Calculated properties

## hydroxylated α-Al2O3(1-102) substrate with 4.1 × 10¹⁴ terminal and 4.1 × 10¹⁴ bridging OH groups per cm², surface Al atom (bonded to 5 O, and to Cl of the adsorbate; 1.6 Å below the adsorbate-free surface's top heavy atom) beside reacted SiCl4 (split into Cl3Si (on O) and Cl (on Al)), adsorbed at an areal density of 0.82/nm²
r2SCAN+rVV10 results
remark: other products may be lower
distance from Al to its nearest bonded O neighbour: 1.79 Å
d_max(Al–O): 2.01 Å
r(Al_surf–Cl_ads): 2.34 Å